Computed values

intermetallic HfRhPdSn (F4̄3m), at the lattice parameters of HfRhNiSn by GGA-PBEsol -> calculated VBM–CBM gap 0.00 eV
SrLa2SnO6 (R3) by HSEsol+SOC -> calculated VBM–CBM gap 5.15 eV
intermetallic TaAg (C2/m) by HSE -> calculated VBM–CBM gap 0.00 eV
ordered Ge₀.₇₅Si₀.₂₅ (P3m1), -1% isotropic strain within the (0001) plane by SCAN -> calculated VBM–CBM gap 0.33 eV